Compound & Symmetry & Case & Functional & Distance between Al and its nearest As neighbour [Å] & Al–As stretching force constant for the nearest As atom [eV/Å²] & Distance from Al to each of its 2nd to 4th closest As neighbours [Å] & k$_{stretch}$(Al–As) for the 2nd–4th closest As atoms to Al [eV/Å²] & Distance between Al and its nearest Ga neighbour [Å] & Al–Ga stretching force constant for the nearest Ga atom [eV/Å²] \\
\hline
zinc-blende gallium monoarsenide & F$\bar{4}$3m & interstitial aluminum atom, net charge +1 e & PBEsol & 2.42 & 6.9 & 2.52 & 4.6 & 2.63 & 3.7 \\